DFT results

KMnSbI6 (P312), (11-20) surface, 3.8 Å film
functional: HSE06
remark: doubtful: a label or description may not fit the structure that was computed
surface energy σ: 0.09 J/m²